First-principles data

## regular Si-Si bond with added 2 H near the interface of SiO2 on relaxed Si0.5Ge0.5(001), within Si0.5Ge0.5, 0.7 Å from interface no. 2
HISS results
remark: one site in one model; not checked against measurements
energy released on binding 2 free H atoms at constant charge 0: 4.70 eV
binding energy relative to 2 atomic H (positive if bound), E_F = 0 at the Si0.5Ge0.5 VBM: 4.70 eV
E_b relative to 2 isolated H atoms (E_b > 0 if bound), E_F at midgap of Si0.5Ge0.5: 4.70 eV
E_bind (positive = bound) referenced to 2 H atoms in vacuum, E_F = E_C of Si0.5Ge0.5: 4.70 eV

## product complex of the gas-phase protolysis Rh(CH2CHCHCH2)Cp + HBr → Rh(CH2CHCHCH2)Br + CpH, S = 0
r²SCAN-D4//ωB97X-D3(BJ) results
remark: not checked against measurements
H − H(separated reactants) at 298 K: -44.3 kJ mol⁻¹

## orthorhombic YSi (space group Cmcm), Y randomly substituted for Si, 12% of Si sites, equivalent to 6.2 per 100 total lattice sites, no thermal vibrations, isotropic average
LDA + Kubo-Greenwood on PBEsol geometries results
residual resistivity ρ_0: 175 μΩ cm
specific residual resistivity of the defects ρ_0/c: 28 μΩ cm per % of sites

## bare a-Al2O3, etch step COF2(g) → COF (on 1 Al and 1 O) + F (on 1 Al), with the surface's O-Al parted (COF2 breaking its C-F bond), 1.11 nm² supercell
RPBE//r²SCAN+rVV10 results
remark: not checked against measurements; one patch of a glass that a learned potential made; the path starts from an adduct; the saddle covers only a later part of the step; the saddle covers only part of the step
ΔE‡_rev: 0.21 eV